HSE predicts that the point defect W(Ga) in GaInO4Zn in P2/m (cation-ordered structure, total magnetic moment 0 μB for q = +3 and 1 μB for q = +2) has a transition level above valence band (+3/+2) of 2.24 eV and a transition level below conduction band (+3/+2) of 0.78 eV.

r²SCAN+rVV10 with spin–orbit coupling gives Fe substituting for Mo adjacent to V_S in free-standing monolayer 2H-MoS2 (remark: such values missed their lab check) a transition level above valence band (+1/0) of 0.17 eV, a transition level below conduction band (+1/0) of 1.56 eV, a transition level relative to the vacuum level (+1/0) of -5.96 eV, a transition level above valence band (0/-1) of 1.24 eV, a transition level below conduction band (0/-1) of 0.48 eV and a transition level relative to the vacuum level (0/-1) of -4.88 eV.

G₀W₀@r²SCAN + r²SCAN relaxation energies predicts that the point defect Si(O) in HfO4Zr in P21 (ordered alloy, 2a site coordinated by 2 Zr, 1 Hf and 1 O at an average distance of 2.21 Å) (remark: the host's gap may be too narrow; not converged with the cell's size; not checked against measurements) has a transition level above valence band (0/-2) of 4.68 eV.

DD-RSH-CAM gives the point defect S(C) in diamond (C) a transition level above valence band (+2/+1) of 2.73 eV, a transition level below conduction band (+2/+1) of 2.82 eV, a transition level above valence band (+1/0) of 3.79 eV, a transition level below conduction band (+1/0) of 1.77 eV, a transition level above valence band (0/-1) of 5.26 eV and a transition level below conduction band (0/-1) of 0.30 eV.

DD-RSH-CAM gives interstitial Ta in gamma-InSe in R3m (remark: a lower state may be missing; spin-orbit coupling matters here, and is left out; less sure for a partly filled d or f shell; this method missed its lab check) a transition level above valence band (+2/0) of 1.19 eV, a transition level below conduction band (+2/0) of 0.26 eV, a transition level above valence band (0/-1) of 1.31 eV and a transition level below conduction band (0/-1) of 0.14 eV.

r²SCAN+rVV10 with spin–orbit coupling gives As substitutional at the Se site of freestanding single-layer 1T-ZrSe2 (remark: a shallow level, mostly set by the cell's size; depends on the cell's size; one charge is never the lowest in HSE06 (negative U); such values missed their lab check) a transition level above valence band (0/-1) of 0.18 eV, a transition level below conduction band (0/-1) of 0.51 eV and a transition level relative to the vacuum level (0/-1) of -5.66 eV.

DD-RSH-CAM predicts that Na on C's site in 4H-SiC in P63mc (on the 2b site with 4 Si neighbours at a mean 1.88 Å) has a transition level above valence band (+3/+2) of 1.27 eV, a transition level below conduction band (+3/+2) of 2.06 eV, a transition level above valence band (+2/+1) of 1.72 eV and a transition level below conduction band (+2/+1) of 1.62 eV.

dielectric-dependent range-separated hybrid r²SCAN predicts that substrate-free 1L-GaSe with one adsorbed F atom (remark: the same atoms are lower as another defect; such values missed their lab check) has a transition level above valence band (+1/0) of 1.26 eV, a transition level below conduction band (+1/0) of 2.47 eV, a transition level relative to the vacuum level (+1/0) of -5.53 eV, a transition level above valence band (0/-1) of 2.09 eV, a transition level below conduction band (0/-1) of 1.64 eV and a transition level relative to the vacuum level (0/-1) of -4.70 eV.